DFT results

| crystal | space group | system | method | BSE core-exciton binding energy of the first F K-edge peak [eV] | linear dichroism at the F 1s absorption edge [Mb] |
|---|---|---|---|---|---|
| cubic NF3 (trifluoramine) | Pa-3, #205 | element: F | BSE on r2SCAN | 8.9 | 0.00 |